Bi2AgPt in P-3m1, trigonal by DFT-r2SCAN -> lattice constant a 4.455 angstrom, c-axis lattice parameter 5.716 angstrom, theoretical density 12.18 g/cc, average distance from each atom to its closest neighbor 2.851 angstrom, mean bond length at the Pt site for 8-fold coordination 2.851 angstrom
zinc-blende indium phosphide in F-43m, cubic by DFT-r2SCAN -> lattice constant a 5.905 angstrom, theoretical density 4.703 g/cc, average distance from each atom to its closest neighbor 2.557 angstrom, minimum distance from In to any other atom 2.557 angstrom; vs experimental value: a = 5.868 Å (300 K), density 4810 kg/m³ (zincblende, 298 K)